α-cristobalite SiO<sub>2</sub>(101) surface with 4.9 single silanol groups per nm², C atom (bonded to 2 H, C and In; one of 3 alike) of intact adsorbed InEt3, coverage 0.61 per nm²
functional: HSE06 ΔSCF on r2SCAN+rVV10 geometries
remark: its lab check passed, but had no case like this
core-level C 1s binding energy (from the vacuum level of the adsorbate-free surface, calibrated to one measured line): 288.76 eV